Formula & Symmetry & System & Theory & Remark & Energy of substitution [eV] \\
\hline
trirutile-type NiTa2O6 & - & Te incorporated on the Ta sublattice, 1/8 substitution & r2SCAN-L & doubtful: it includes the strain energy of another functional's geometry & 7.86 \\
NbS & P3m1 & Sc substituting for Nb, 1 in 18 & MACE-MPA-0 (machine-learned potential) & - & -1.65 \\
NaLaOsH6 & F-43m & Ca incorporated on the Na sublattice, 1/8 substitution & r2SCAN+D3(BJ) & doubtful & -0.11 \\
CeCoSi2 & Cmcm & Ga substituting for Si (3-fold site), 1 in 16 & DFT-HSE06 & doubtful: it includes the strain energy of another functional's geometry & 0.59 \\
Si8Ge3Sn5 & P1 & Pb incorporated on the Si sublattice (site 5 of 8), 1/16 substitution & BEEF-vdW & doubtful: it includes the strain energy of another functional's geometry & 1.04 \\
In3Ga2Al3As8 & Cm & Sn substituting for Al (site 1 of 3), 1 in 9 & DFT (LDA) & doubtful: it includes the strain energy of another functional's geometry & 1.36 \\
Nb2W2S5Se3 & P1 & Br incorporated on the Se sublattice (site 1 of 3), 1/6 substitution & DFT-HSE06 & doubtful: it includes the strain energy of another functional's geometry & 1.04 \\
RbKAuSb & P21/m & Ba incorporated on the Rb sublattice, 1/8 substitution & DFT-r2SCAN & - & 0.02 \\
CsCdInP2 & C2/m & Se incorporated on the P sublattice (3-fold site), 1/12 substitution & r2SCAN+D4+SOC & doubtful & -0.70 \\
SnGe12Si3 & Pm & P incorporated on the Ge sublattice (site 9 of 12), 1/24 substitution & DFT-r2SCAN & - & 0.52 \\
GaAl6NP6 & Cm & Mg incorporated on the Al sublattice (site 2 of 6), 1/18 substitution & PET-OMAD-S (machine-learned potential) & - & 1.07 \\
NbRu3Al2 & P4/mmm & Zn incorporated on the Al sublattice, 1/8 substitution & DFT-PBEsol & doubtful & 1.47 \\